First-principles data

Crystal & Space group & Theory & Largest principal component of the Born dynamical charge on niobium [e] \\
\hline
CuNb2O6 & Pbcn & derived from Berry phases for the Born charges (r²SCAN+U) & 7.10 \\
MnNbCl6 & P-31c, No. 163 & derived from Berry phases for the Born charges (r²SCAN+U) & 3.35 \\